Q: What does r2SCAN+rVV10 give for Zn₂PCl [Pmc2₁]?
A: The magnetization M is 0.0 μB/atom.

Q: What does r²SCAN give for malayaite (CaSnSiO₅)?
A: The electronic dielectric constant is 3.21, the lowest zone-centre optical mode frequency is 17 cm^-1 and the wavenumber of the highest vibrational mode at the Brillouin zone center with TO–LO splitting is 1005 cm^-1.

Q: What does r²SCAN give for Cu₂MnSi [I4/mmm]?
A: The magnetization M is 0.9 μB/atom.

Q: What does r²SCAN give for delafossite CuRhO2 [R-3m]?
A: The ρ_calc is 7.04 g cm⁻³, the energy above the convex hull of competing phases is -39 meV atom⁻¹ and the energy of cohesion is 4.56 eV atom⁻¹.